Computed values

Sc$_{4}$AsSe$_{3}$ [#65] by HLE17 -> calculated energy gap 0.00 eV